Formula, Space group, Case, Method, Remark, Result
β-Si3N4, -, "(C_N–H_i) defect complex, on the N site with 3 Si neighbours at a mean 1.73 Å, net spin 0 μB at charge +2 and 1 μB at charge +1, in a metastable form at charge +1", HISS + one-dimensional multiphonon theory with HSE06 coupling, "one charge is never the lowest (negative U); the pair isn't bound at some charges; one vibration describes it poorly; other routes probably dominate; such values missed their lab check badly, and real capture can be far faster", direct multiphonon capture cross-section at 300 K (electron capture at charge +2) 5.1e-22 cm²
wurtzite AlN, -, "(V_Al–V_N) defect complex, net spin 1 μB at charge -1 and 0 μB at charge -2", HSE06 + one-dimensional multiphonon theory, "the carrier changes its orbital on the way; from an extrapolated curve; other routes probably dominate; such values missed their lab check badly, and real capture can be far faster", direct multiphonon capture cross-section at 300 K (hole capture at charge -2) 1.6e-18 cm²; direct multiphonon capture cross-section at 150 K (hole capture at charge -2) 9.5e-19 cm²; direct multiphonon capture cross-section at 450 K (hole capture at charge -2) 4.3e-18 cm²; direct multiphonon capture coefficient at 300 K (hole capture at charge -2) 1.4e-11 cm³/s; activation energy of the capture cross-section near 300 K (hole capture at charge -2) 0.05 eV
monoclinic ZrO2, #14, "Ag_Zr, net spin 0 μB at charge -1 and 1 μB at charge -2", HISS + one-dimensional multiphonon theory with HSE06 coupling, "the host also self-traps holes; other routes probably dominate; such values missed their lab check badly, and real capture can be far faster", direct multiphonon capture cross-section at 300 K (hole capture at charge -2) 4.7e-17 cm²
wurtzite GaN, -, "(Ge_Ga–Li_Ga) defect complex, net spin 1 μB at charge 0 and 0 μB at charge -1", HSE06 + one-dimensional multiphonon theory, "the carrier changes its orbital on the way; from an extrapolated curve; such values missed their lab check badly, and real capture can be far faster", direct multiphonon capture cross-section at 300 K (hole capture at charge -1) 3.1e-14 cm²; direct multiphonon capture cross-section at 150 K (hole capture at charge -1) 6e-14 cm²; direct multiphonon capture cross-section at 450 K (hole capture at charge -1) 2e-14 cm²; direct multiphonon capture coefficient at 300 K (hole capture at charge -1) 3.1e-07 cm³/s; activation energy of the capture cross-section near 300 K (hole capture at charge -1) -0.03 eV
4H-SiC, -, "(Be_Si–Cl_C) defect complex, on the hexagonal site of C and the quasi-cubic site of Si, net spin 1 μB at charge 0 and 0 μB at charge -1", HISS + one-dimensional multiphonon theory with HSE06 coupling, "depends on the cell's size; such values missed their lab check badly, and real capture can be far faster", direct multiphonon capture cross-section at 300 K (electron capture at charge 0) 1.7e-14 cm²
monoclinic HfO2, P21/c, "Ba on Hf's site next to a vacancy of O, on the O site with 3 Hf neighbours at a mean 2.08 Å, net spin 1 μB at charge +1 and 0 μB at charge 0", HISS + one-dimensional multiphonon theory with HSE06 coupling, "one charge is never the lowest (negative U); the host also self-traps holes; near or past the s-wave limit, so it only shows fast capture; such values missed their lab check badly, and real capture can be far faster", direct multiphonon capture cross-section at 300 K (hole capture at charge 0) 7.4e-14 cm²